Computed values

Zr5Pb3O (P63/mcm) by r²SCAN => lattice constant a 8.554 Å, lattice constant c 5.828 Å
SnZrSe4, Y substituting for Zr in a sheet, 1 in every 4 substituted by r²SCAN => lattice constant a 6.668 Å, lattice constant b 7.714 Å, height between the outermost atoms 3.281 Å, mean distance from the doped site to its 6 nearest neighbours 2.849 Å, change in area per atom 0.502 %
ZnSr2TeO6 (C2/m), Sb substituting for Zn, 1 in every 4 substituted by r²SCAN => lattice constant a 9.904 Å, lattice constant b 5.681 Å, lattice constant c 5.733 Å, mean distance from the doped site to its 6 nearest neighbours 2.167 Å, change in volume per atom 5.040 %
Ag3AsO4 (P-1), N substituting for O (2-fold site), 1 in 16 by GGA-PBEsol => lattice constant a 4.996 Å, lattice constant b 5.606 Å, lattice constant c 9.491 Å, mean distance from the doped site to its nearest neighbour 1.783 Å, change in volume per atom -0.599 %
ZnTiZr4 (P4/mmm) by r²SCAN => lattice constant a 3.143 Å, lattice constant c 12.59 Å, density 6.383 g/cm³, mean distance to the nearest neighbour 2.983 Å, shortest distance between two atoms 2.928 Å
Mn2Ti3Zr (P4/mmm), Co substituting for Mn, x_Co = 25% by r²SCAN => lattice constant a 2.995 Å, lattice constant c 10.26 Å, mean distance from the doped site to its 8 nearest neighbours 2.575 Å, change in volume per atom -0.730 %
ScAgTe2 (R3m) by HSE => lattice constant a 4.253 Å, lattice constant c 22.46 Å, density 5.776 g/cm³, mean distance to the nearest neighbour 2.807 Å, shortest distance between two atoms 2.724 Å
ZnCd2BeTe4 (Cm) by HSE => lattice constant a 7.581 Å, lattice constant b 4.380 Å, lattice constant c 14.63 Å, density 5.536 g/cm³, mean distance to the nearest neighbour 2.629 Å, mean distance from Be to its 4 nearest neighbours 2.577 Å